gaseous TiMeF3, name: trifluoro(methyl)titanium
functional: ωB97M-V//ωB97X-D3(BJ)
C 2p character of the vertically ionized orbital: 64 %
Ti 3d character of the vertically ionized orbital: 21 %
H 1s character of the vertically ionized orbital: 4 %
rms radius of the hole orbital for vertical ionization: 1.3 Å

gaseous GaMe3(PMe3), name: trimethyl(trimethylphosphine)gallium
functional: ωB97M-V//ωB97X-D3(BJ)
C 2p character of the vertically ionized orbital: 75 %
Ga 4p character of the vertically ionized orbital: 11 %
H 1s character of the vertically ionized orbital: 7 %
C 2s character of the vertically ionized orbital: 5 %
rms radius of the hole orbital for vertical ionization: 1.9 Å

gaseous 1,3-C4H6, name: 1,3-butadiene
functional: ωB97M-V//ωB97X-D3(BJ)
C 2p character of the vertically ionized orbital: 98 %
rms radius of the hole orbital for vertical ionization: 1.9 Å

gaseous Si(nPr)F3, name: trifluoro(propyl)silane
functional: ωB97M-V//ωB97X-D3(BJ)
C 2p character of the vertically ionized orbital: 68 %
F 2p character of the vertically ionized orbital: 11 %
H 1s character of the vertically ionized orbital: 10 %
Si 3s character of the vertically ionized orbital: 4 %
rms radius of the hole orbital for vertical ionization: 1.9 Å

gaseous cyclohexene
functional: ωB97M-V//ωB97X-D3(BJ)
C 2p character of the vertically ionized orbital: 86 %
H 1s character of the vertically ionized orbital: 13 %
rms radius of the hole orbital for vertical ionization: 1.6 Å

gaseous Cu(acac)2, name: bis(acetylacetonato)copper
functional: ωB97M-V//ωB97X-D3(BJ)
C 2p character of the vertically ionized orbital: 56 %
O 2p character of the vertically ionized orbital: 37 %
rms radius of the hole orbital for vertical ionization: 2.0 Å

gaseous ZnMe(CH2Ph), name: (benzyl)(methyl)zinc
functional: ωB97M-V//ωB97X-D3(BJ)
C 2p character of the vertically ionized orbital: 92 %
rms radius of the hole orbital for vertical ionization: 2.4 Å

gaseous LaMe2(OH), name: hydroxodimethyllanthanum
functional: ωB97M-V//ωB97X-D3(BJ)
C 2p character of the vertically ionized orbital: 70 %
La 5d character of the vertically ionized orbital: 14 %
C 2s character of the vertically ionized orbital: 5 %
rms radius of the hole orbital for vertical ionization: 2.2 Å